Calculated properties

Ba5Sr2Ca5 in C2/m, neutral calcium vacancy (site 3 of 3), 36-atom supercell / PBEsol / density of electronic states g(E) within roughly 0.4 eV on either side of the Fermi level 1.436 states/eV per atom
Mn2Ni3Ge in R-3m, neutral germanium vacancy, 24-atom simulation cell, with respect to the elemental phases / r2SCAN / energy of formation 2.54 eV
TaNi4Cu in F-43m, neutral carbon at an interstitial site, 24-atom simulation cell, with respect to the elemental phases / HSE06 (remark: doubtful: it includes the strain energy of another functional's geometry) / energy of formation 2.11 eV
HfTiMoNi in F-43m / HSE06 / density of electronic states g(E) within roughly 0.4 eV on either side of the Fermi level 0.422 states/eV per atom
Sc6Bi3Te2S in C2/m / PBEsol / ΔHf -1.07 eV per atom
Hf5TiN6 in P-6m2, tin dopant on a titanium site, 1 in every 4 substituted / SOGGA (remark: doubtful: it includes the strain energy of another functional's geometry) / substitution energy 6.29 eV
PdIn(100) surface in C2/m, 6.6 Å thin film / HSE06 (remark: doubtful) / density of electronic states g(E) within roughly 0.2 eV on either side of the Fermi level 0.279 states/eV per atom
TiFeIrGa in F-43m, (110) surface, 6.3 Å film / vdW-DF2 / density of electronic states g(E) within roughly 0.2 eV on either side of the Fermi level 0.888 states/eV per atom / spin polarisation in the vicinity of the Fermi level -28.45 % / highest spin magnetic moment among all atomic sites 1.743 Bohr magnetons
PtNi2Ga(100) surface in I-4m2, 3.7 Å thin film / r2SCAN / ⟨dNN⟩ 2.456 Å / film thickness measured between the outermost atomic centers 1.913 Å / min. internuclear distance 2.412 Å
Cd2Hg2ZnTe5(100) surface in I-4m2, 4.5 Å thin film / r2SCAN / conduction band minimum below the vacuum level 3.54 eV
SnAt2 in P6_3mc, isolated sheet, layer count 1 / PBEsol (remark: doubtful: it includes the strain energy of another functional's geometry) / ΔHf -0.53 eV per atom
MgCd2Te3 in P2_1, neutral tellurium vacancy (site 3 of 3), 24-atom simulation cell, with respect to the elemental phases / AM05 (remark: doubtful: it includes the strain energy of another functional's geometry) / energy of formation 2.91 eV
Cs2RuCl6(110) surface in Fm-3m, 7.2 Å thin film / AM05 / highest spin magnetic moment among all atomic sites 1.349 Bohr magnetons
TaCo3 in P6_3/mmc / HSE06 / density of electronic states g(E) within roughly 0.4 eV on either side of the Fermi level 0.525 states/eV per atom
YMnSiN, slab model of the (100) surface, approximately 7 Å thick, indexed in the unit cell of the ordered structure / r2SCAN / calculated band gap Eg 0.00 eV
LiAgSO4(100) surface in I-4, 7.6 Å thin film / MACE-MPA-0 (machine-learned potential) / surface energy 0.29 J m⁻²